First-principles data

compound & space group & system & functional & remark & surface energy [J/m²] & lab value \\
\hline
Ga$_2$PSb(11$\bar{2}$0) slab & R3m & 4.1 Å slab & SevenNet-0 (machine-learned potential) & - & 0.3 & - \\
bcc indium metal(111) slab & - & 8.8 Å slab & PBE & - & 0.3 & In (I4/mmm): mean surface energy = 0.6 J/m² \\
α-Zr & P63/mmc & (10-10) surface, 13.8 Å film & r2SCAN & doubtful: it includes the strain energy of another functional's geometry & 1.8 & Zr (α (hcp), P63/mmc): mean surface energy = 1.9 J/m² \\
costibite cobalt sulfoantimonide(100) slab & Pmn2$_1$ & 7.2 Å slab & PBE & doubtful: it includes the strain energy of another functional's geometry & 1.0 & - \\
rutile-type silicon dioxide(001) slab & - & 5.4 Å slab & CHGNet 0.3.0 (machine-learned potential) & - & 0.3 & SiO2 (amorphous): mean surface energy = 0.26 J/m² (296 K, total surface energy (enthalpy), heat of solution) \\
TiNiSi$_2$(001) slab & Pmmn & 4.8 Å slab & RPBE & - & 1.0 & - \\
In2Ga2PAs3 & R3m & (11-20) surface, 10.2 Å film & LDA & - & 0.7 & - \\
SrSiN$_2$(010) slab & P2$_1$/c & 10.9 Å slab & SCAN & doubtful: it includes the strain energy of another functional's geometry & 1.7 & - \\